First-principles data

RbZnScTe$_{3}$ in No. 63
functional: r²SCAN+rVV10
rigidity modulus: 16 GPa
Young's modulus: 40 GPa

1T-PdSe2 in P-3m1
functional: r²SCAN
rigidity modulus: 24 GPa
Young's modulus: 61 GPa

YScV$_{2}$O$_{8}$ in No. 119
functional: r²SCAN
rigidity modulus: 54 GPa
Young's modulus: 145 GPa

Sr$_{2}$Zn$_{3}$As$_{2}$O$_{2}$ in No. 139
functional: r²SCAN
rigidity modulus: 47 GPa
Young's modulus: 116 GPa

lanthanum diarsenide in No. 14
functional: r²SCAN
rigidity modulus: 40 GPa
Young's modulus: 100 GPa

Mg3Pd4Bi in R-3m
functional: r²SCAN+rVV10
rigidity modulus: 33 GPa
Young's modulus: 90 GPa

Sc$_{2}$Rh$_{5}$P$_{2}$ in No. 123
functional: r²SCAN+rVV10
rigidity modulus: 95 GPa
Young's modulus: 245 GPa

La2SnO2 in I4/mmm
functional: r²SCAN+rVV10
rigidity modulus: 34 GPa
Young's modulus: 85 GPa

Ca$_{2}$HgCdS$_{4}$ in No. 121
functional: r²SCAN+rVV10
rigidity modulus: 7 GPa
Young's modulus: 21 GPa

SrCaYBiO$_{6}$ in No. 4
functional: r²SCAN
rigidity modulus: 68 GPa
Young's modulus: 174 GPa

LaPtIn in P-62m
functional: r²SCAN
rigidity modulus: 32 GPa
Young's modulus: 85 GPa

Ba$_{2}$Au$_{3}$Si in No. 44
functional: r²SCAN+rVV10
rigidity modulus: 22 GPa
Young's modulus: 59 GPa